Calculated properties

## Ga₂Mg₂Se₄S [P3̄m1], at 300 K
r2SCAN+rVV10 results
median vg of heat-carrying phonons along the direction of lowest κ: 1.3 km s⁻¹
median phonon scattering time for heat-carrying modes in the direction of poorest heat conduction: 59 ps

## WV₃Se₈ [Cm]
r2SCAN+rVV10 results
ΔEf: -0.8 eV atom⁻¹

## rhombohedral YOF
r2SCAN results
vibrational free energy at 50 K: 56 meV atom⁻¹
vibrational free energy at 100 K: 55 meV atom⁻¹
vibrational free energy at 200 K: 46 meV atom⁻¹
vibrational free energy at 298 K: 28 meV atom⁻¹
vibrational free energy at 600 K: -64 meV atom⁻¹
vibrational free energy at 1000 K: -242 meV atom⁻¹

## NaCl₃ [Pnma], holes
r2SCAN + SOC results
remark: The holes are so heavy that they may hop rather than move in bands, which the calculation assumes
thermoelectric power at 900 K and a carrier density of 1e+18 cm⁻³: 875 μV/K
thermoelectric power at 900 K and a carrier density of 1e+19 cm⁻³: 677 μV/K
thermoelectric power at 900 K and a carrier density of 1e+20 cm⁻³: 478 μV/K
thermoelectric power at 900 K and a carrier density of 1e+21 cm⁻³: 282 μV/K